Simulation summary

## AlGa5N6 [P3m1, No. 156], +1.2% biaxial strain in the (0001) plane
GGA-PBEsol results
a-axis length: 3.208 Å
c-axis lattice parameter: 15.37 Å
ρ: 5.571 g/cc
average nearest-neighbor distance ⟨dNN⟩: 1.943 Å
minimum first-shell distance around N: 1.898 Å
distance from N to its farthest first-shell neighbor: 1.961 Å

## Ga6In2Se5S3 [P3m1, No. 156], -1.6% uniaxial strain along [11-20]
PBE+D3(BJ) results
CBM effective mass: 0.14 m₀

## ReWS4 [P21/m, No. 11]
r2SCAN meta-GGA results
density of states within about 0.4 eV of the Fermi energy: 0.293 states/eV per atom

## WNbO4 [Cmmm, No. 65]
revPBE results
density of states within about 0.2 eV of the Fermi energy: 0.490 states/eV per atom

## NbAlPb2O6 [P4/mmm, No. 123], +1% biaxial strain in the (001) plane
GGA-PBE results
remark: without LO-TO splitting
top zone-centre optical mode: 701 1/cm

## NbHfBa2O6 [P4/mmm, No. 123]
GGA-PBEsol results
N(EF): 0.232 states/eV per atom
polycrystalline shear modulus in the Voigt-Reuss-Hill approximation: 99.26 GPa
polycrystalline Young's modulus (Hill): 250.9 GPa
elastic constant C11: 354.7 GPa
elastic constant C12: 87.77 GPa
elastic constant C13: 92.12 GPa

## NbTaP2 [C2, No. 5]
mBJ results
calculated E_gap: 0.00 eV

## As5P3O12 [P1, No. 1]
PBEsol+D3 results
CBM effective mass: 1.11 m₀